{"formula": "ordered Cu3Sn0.5Si0.5", "sg": "Pmm2", "case": "+2.4% uniaxial strain along [010]", "xc": "GGA-PBE", "average DOS within approximately ±0.2 eV of the Fermi level [states/eV per atom]": 0.242}
{"formula": "NbMn2Al", "sg": "Fm-3m", "xc": "r²SCAN", "average DOS within approximately ±0.2 eV of the Fermi level [states/eV per atom]": 0.762, "mean carrier speed at the Fermi energy [10⁵ m/s]": 2.608, "electron spin polarization in an energy window around EF [%]": 19.69, "maximum spin magnetic moment on a single atom [Bohr magnetons]": 2.371}
{"formula": "ScGaAl2Sb4", "sg": "P4/mmm", "xc": "revPBE", "average DOS within approximately ±0.2 eV of the Fermi level [states/eV per atom]": 0.493}
{"formula": "TaNb3As2P2", "sg": "Cm", "xc": "TPSS", "average DOS within approximately ±0.2 eV of the Fermi level [states/eV per atom]": 0.167}
{"formula": "NbReS2Se2", "sg": "P3m1", "xc": "LDA", "average DOS within approximately ±0.2 eV of the Fermi level [states/eV per atom]": 0.755}
{"formula": "PbGe2C", "sg": "P3m1", "xc": "rev-vdW-DF2", "average DOS within approximately ±0.2 eV of the Fermi level [states/eV per atom]": 0.510}
{"formula": "TiTa2Ge2Si4", "sg": "C2", "xc": "LDA", "average DOS within approximately ±0.2 eV of the Fermi level [states/eV per atom]": 0.258}
{"formula": "GaFeO3", "sg": "Pm-3m", "xc": "GGA-PBE", "average DOS within approximately ±0.2 eV of the Fermi level [states/eV per atom]": 0.358, "electron spin polarization in an energy window around EF [%]": -10.38, "maximum spin magnetic moment on a single atom [Bohr magnetons]": 2.316, "experiment": "GaFeO3 (Pc2_1n, Pna21): ordered moment 3.9 μB (for Fe, Fe1 site)"}